{"compound": "AgGa3As2S2", "space_group": "P-4m2", "method": "HSE06 hybrid DFT", "energy of formation [eV/atom]": -0.52}
{"compound": "Ge2 Nb1 V2 W1", "space_group": "P4mm, No. 99", "method": "HSE06 hybrid DFT", "energy of formation [eV/atom]": -0.32}